DFT results

DFT-PBE run on Al₂NP (#156), (112̄0) face, film thickness 3.5 Å (remark: doubtful) finished: electron affinity = 3.2 eV
DFT-PBE run on ZrTiO4 (P2/c), (001) surface, 5.2 Å film finished: electron affinity = 3.2 eV
DFT (LDA) run on Pb2TiSnO6 (Amm2), (010) surface, 12.0 Å film finished: electron affinity = 3.8 eV
HSE06@PBE run on 1T-HfS₂, nanosheet, 3-layer slab finished: electron affinity = 4.8 eV
PBE+D3(BJ) run on BiSbTe₃ (#12), nanosheet, 1-layer slab finished: electron affinity = 4.2 eV
DFT (LDA) run on Ge5SSe2Te2 (Cm), (010) surface, 6.0 Å film (remark: doubtful: the cell's symmetry or starting geometry may have kept it from a lower structure) finished: electron affinity = 4.4 eV
r2SCAN+D4 run on Sb2Se2Te (R-3m), sheet, 2 layers finished: electron affinity = 4.6 eV
rSCAN run on SrGaSiH (P3m1), (11-20) surface, 6.3 Å film finished: electron affinity = 4.0 eV
DFT-PBEsol run on InGaAl2S6 (Cm), (010) surface, 3.7 Å film finished: electron affinity = 4.2 eV
HSE06@PBE run on epsilon-GaTe (#187), nanosheet, 1-layer slab finished: electron affinity = 3.5 eV
PBEsol+D3(BJ) run on ZnSiN₂ (#156), (112̄0) face, film thickness 9.1 Å finished: electron affinity = 4.1 eV
rev-vdW-DF2 run on delta-GaSe (P63mc), sheet, 3 layers finished: electron affinity = 4.4 eV [lab value: GaSe (phase not stated): electron affinity = 3.35 eV]
DFT-PBEsol run on SrSnS3 (Pnma), (010) surface, 3.9 Å film finished: electron affinity = 4.0 eV
DFT-PBEsol run on BaCl₂, (101̄0) slab, approximately 14 Å thick, with Br on the outermost Cl sites finished: electron affinity = 2.5 eV
HSE06@PBE run on Mg3SSe2 (P-3m1), (10-10) surface, 13.1 Å film finished: electron affinity = 3.3 eV
PBE+D2 run on 3R-MoSe₂, nanosheet, 2-layer slab finished: electron affinity = 3.9 eV